Computed values

| Compound | Case | Functional | Remark | Log10 of the rate constant of crossing the barrier in s⁻¹ (300 °C) | Log10 of the rate constant of crossing the barrier in s⁻¹ (400 °C) | Log10 of the rate constant of crossing the barrier in s⁻¹ (500 °C) |
|---|---|---|---|---|---|---|
| otherwise bare Ge(001)-(2×1) | reaction Br* + H* → HBr(g) (recombinative desorption) at the two atoms of one dimer (Ge-Br and Sn-H), 2.56 nm² surface cell | transition-state theory on r2SCAN+rVV10 | this method missed its lab check on barriers; the products lie above the transition state | 0.8 | 2.6 | 3.9 |